DFT results

compound  symmetry  system  theory  electron work function [eV]
hexagonal Pd$_{3}$Ti$_{3}$Ge$_{2}$Si  P$\bar{6}$2m  (10$\bar{1}$0) face, d$_{slab}$ = 11.3 Å  AM05  3.37